Computed values

Calculations on the reaction MoOCl3* + Zn* → MoOCl2* + ZnCl* on Mo(110) precovered with 14.3 Zn per nm² (cell cross-section 1.12 nm^2) with optB88-vdW//rev-vdW-DF2 (remark: the same calculation in rev-vdW-DF2 missed its lab check on clean surfaces' barriers; a lower minimum lies just before the saddle; the top lies below the separated reactants or products) yield an E_a relative to separately adsorbed reactants of -0.02 eV.
With optB88-vdW//rev-vdW-DF2, we obtain for the surface step MoF6* + SiCl3* → MoF5* + SiCl3F* on the silicon-terminated (110) face of Mo5Si3 (remark: the same calculation in rev-vdW-DF2 missed its lab check; further bonds break past the saddle) an E_a relative to separately adsorbed reactants of 1.53 eV.
Calculations on the reaction cyclo[CCCH2CH2CCHCH2CH2]* + O* → cyclo[CCCH2CH2CCCH2CH2]* + OH* on Ir(100) with rev-vdW-DF2 (remark: this method missed its lab check) yield an E_a relative to separately adsorbed reactants of 1.12 eV.
Calculations on the step from cyclo[CCCH2CHCCHCHCH]* and O* (initial state) to cyclo[CCCHCHCCHCHCH]* and OH* (final state) on the Rh(100) facet with r2SCAN+rVV10//rev-vdW-DF2 (remark: the same calculation in rev-vdW-DF2 missed its lab check) yield an E_a relative to separately adsorbed reactants of 1.25 eV.
Calculations on the reaction RuCp2* + O* → Ru(Cp)* + cyclo[CH(O)CHCHCHCH]* on Ru(10-15) precovered with 8.9 O per nm² (cell cross-section 1.69 nm^2) with rev-vdW-DF2 (remark: this method missed its lab check on clean surfaces' barriers; the layer rearranges into a higher form than its reference, and a lower one may exist; an adsorbate's ring lies on the surface, and has nearly left its metal; the layer rearranges into a lower form than its reference; the layer has a lower arrangement that the search missed; the barrier may be far too high, as the path may not begin at the reactant's lowest pose; the search may have missed a lower arrangement of the layer; the barrier may be too low, as DFT didn't follow the whole path; a lower path may have been missed; only an estimate, as no saddle converged) yield an E_a relative to separately adsorbed reactants of 2.35 eV.